Calculated properties

Q: What does r2SCAN give for rhombohedral InGaZnO4 (R3m) with Lu substituting for 11.1% of the Zn (1.4×10²¹ dopants per cm³) (crystalline, Ga and Zn in distinct layers, ordered neutral dopants, lattice constants fixed at pristine r2SCAN values, SOC neglected) (remark: the same calculation in HSE06 missed its lab check)?
A: The theoretical energy gap change of the dopant-free host with an equal number of excess electrons in a homogeneous neutralizing background is -0.002 eV, the increase in the optical gap ΔEg,opt (undoped host, equal electron density in jellium) is 1.355 eV, the conductivity effective mass of the undoped host with an equal electron concentration in jellium is 0.465 m_0 and the unscreened Drude plasma energy with the dopants replaced by jellium at the same free-electron density is 2.01 eV.

Q: What does ωB97M-V//r²SCAN+rVV10 give for WF6 on a-Si3N4 with 4.3 F and 4.3 NH per nm² (molecular adsorption, coverage 0.86 nm⁻²) (remark: not checked against measurements; one small patch, and a learned potential made the glass; the surface is metastable, as it has a lower form; at best metastable, as a reacted form is lower in r2SCAN+rVV10)?
A: The Ead (negative values indicate attraction to the surface) is -0.52 eV.

Q: What does r²SCAN+rVV10 give for initially bare tetragonal SrTiO3(001), TiO2-ended, after adsorbing 14.9 HCl per nm² (1.21 nm² cell) (remark: a rebuilt layer, which a real surface needn't reach)?
A: The mean QTAIM (Bader) atomic charge in the starting surface, surface O subsequently bonded to 1 added H is -1.28 e, the mean net atomic charge (Bader) after modification, surface O with 1 added H neighbors is -1.33 e, the mean length of the intact back bonds to Sr, Ti before the modification (surface O bonded to 1 H of the added atoms) is 2.464 Å and the mean length of the intact back bonds to Sr, Ti after the modification (surface O bonded to 1 H of the added atoms) is 2.434 Å.

Task: estimate the PBE0-D3(BJ)//ωB97X-D3(BJ) (ωB97X-V for some structures) result for the product complex of the vapor-phase ligand redistribution WOF4 + AlI3 → WOF3I + AlFI2 (calculated as a singlet) (remark: not checked against measurements).
Answer: H − H(separated reactants) at 298 K -107.6 kJ/mol

Q: What does HSE06 give for Si on Hf's site next to a vacancy of O in HfSiO4 (I41/amd) (charge -1, spin 1/2, about C1 symmetry, nucleus: O with 1 Si at 1.61 Å and 1 Hf at 2.16 Å, 2.38 Å from the atom with the most spin)?
A: The a_iso(¹⁷O) is -90.2 MHz, the axial component of the ¹⁷O hyperfine tensor, (A∥ − A_iso)/2 is -8.22 MHz, the nuclear quadrupole coupling constant of ¹⁷O is 2.86 MHz, the η is 0.76, the N↑ − N↓ in the atom's Voronoi cell is 0.066 electrons and the site-projected net spin of s character (PAW sphere) is 0.010 electrons.

Task: estimate the r2SCAN result for Lu2Au2In (P4/mbm) (remark: not checked against measurements; the phonons aren't converged; the lattice has imaginary phonons at 295 K in one or more functionals).
Answer: a-axis ρ₀λ figure of merit in the constant-mean-free-path approximation 25.8 ×10⁻¹⁶ Ω m², (ρ₀λ)_c, constant mean free path 8.89 ×10⁻¹⁶ Ω m² and ρλ averaged over directions at constant λ 15.8 ×10⁻¹⁶ Ω m²

Task: estimate the r2SCAN result for an O atom (bonded to 4 Zn at 1.93 to 2.03 Å) in a-GaZnO (Ga:Zn = 1:2) (quenched sample no. 5, free of defects) (remark: such values missed their lab check; a learned potential made the glass).
Answer: C_Q (e²qQ/h) of ¹⁷O 1.78 MHz and quadrupole asymmetry parameter η 0.30

Q: What does PBE0-D3(BJ)//ωB97X-D3(BJ) give for the reaction of SiH(CH3)3 with CH3CH2OH to form Si(CH3)3(OCH2CH3) and H2 in the gas phase?
A: The ΔH of reaction at 298 K is -90.4 kJ/mol.

Q: What does LAK on r²SCAN geometries give for an In atom (with a share of the trapped electrons; neighbours O at 2.18, 2.25, 2.25 and 2.26 Å; nearest metal In at 3.08 Å; 1.91 Å from the defect) at an O vacancy with one H 3.8 Å away (charge -1; as H on metal; the missing O was bonded to 3 In; the metals nearest to the vacant site are In at 1.8 Å, In at 1.9 Å, In at 2.2 Å, In at 3.5 Å and In at 3.5 Å) in glassy In2O3 (remark: such values missed their lab check, which had only other elements; a learned potential made the glass; it may ionize in a larger cell; metals trap two of the electrons, and in HSE06 such forms are almost never as stable as charge +1; the sign means little, as η is near 1)?
A: The ¹¹⁵In quadrupole coupling C_Q (eQV_zz/h) is 216 MHz and the quadrupole asymmetry parameter η is 0.98.

Task: estimate the r²SCAN molecular dynamics result for one impact of a neutral 75 eV Ar atom on clean W(110) (0° off normal, aimed 0.1 Å from the uppermost W, initial line of flight 0.10 Å from top W and 1.48 Å from W at depth 2.1 Å, T_sub = 0 K, at the time step with the largest force on the projectile) (remark: one trajectory, not a mean).
Answer: force F exerted on the projectile 240.5 eV/Å, nearest-neighbour projectile–W separation dNN 1.23 angstrom, signed depth of the projectile from the uppermost host atom (positive downward) -1.17 angstrom and kinetic energy (KE) of the impinging particle 3.38 eV

Q: What does HSE06 on r²SCAN geometries give for an H atom (of a hydroxyl; nearest O at 0.994 and 1.67 Å; its O has In at 2.20 Å (which has 5 O), In at 2.20 Å (6 O), Ga at 2.29 Å (5 O)) at interstitial H (charge -1; as a hydroxyl; nearest metals In at 2.6 Å, In at 2.6 Å, Ga at 2.7 Å, Ga at 2.8 Å and Ga at 3.0 Å) in amorphous In-Ga-Zn oxide (In:Ga:Zn = 1:2:1) (remark: such values missed their lab check, which had only other elements; a learned potential made the glass; metals trap two of the electrons, and in HSE06 such forms are almost never as stable as charge +1; includes a lasting rearrangement of the glass)?
A: The ²H quadrupole coupling constant C_Q is 0.206 MHz and the quadrupole asymmetry parameter η is 0.08.

Q: What does RPBE//r²SCAN+rVV10 give for the reaction O(g) → O(surface) on Ge(100)-(2×1) with each dimer capped by two Cl, one per atom, plus 6.3 adsorbed O per nm² (A = 1.28 nm² per surface cell) (remark: r2SCAN+rVV10 missed its lab check on metals; a rebuilt layer, which a real surface needn't reach)?
A: The coverage-averaged reaction energy, 0 → this coverage is -4.84 eV.

Task: estimate the r²SCAN+rVV10 result for an unbroken Si-O bond near the SiO2-on-Si(001) interface (0.7 Å into the amorphous SiO2 from interface 1, total charge 0, reaction: Si-O + NH3 → Si-NH2 + H-O) (remark: one path at one site in one model; the bonds that change differ from those named; more than one step, with one saddle converged; not checked against measurements).
Answer: forward reaction barrier 2.34 eV and barrier height for the reverse reaction 0.70 eV

Task: estimate the rev-vdW-DF2 result for the reaction Ru(cod)(CO)3* → Ru(cyclo[CCH2CH2CHCHCH2CH2CH])(CO)3* + H* on Ru(0001) precovered with 10.1 H per nm² (1.59 nm² cell, cod: 1,5-cyclooctadiene) (remark: this method missed its lab check on clean surfaces' barriers; a bond is so stretched that an adsorbate may be little more than its pieces; a ligand is bound by another atom than usual; the barrier may be far too high, as the path may not begin at the reactant's lowest pose; the search may have missed a lower arrangement of the layer; only an estimate, as no saddle converged).
Answer: transition-state energy relative to the adsorbed reactant 0.46 eV

Q: What does r²SCAN+rVV10 give for the reaction NMe2* → MeN=CH2* + H* (ligand's decomposition on a metal; following HNMe2 → NMe2* + H) on bare Ta(110) (1.23 nm² cell) (remark: not checked against measurements; the starting surface has a lower form)?
A: The reaction energy to the product, at the best site found is -1.69 eV.

Task: estimate the PBEsol on rescaled r²SCAN geometries result for a free-standing 1.58 nm diameter [110] nanowire of TiN (Fm-3m) (62 atoms per repeat, as Ti31N31).
Answer: N(EF) 0.318 states/(eV atom)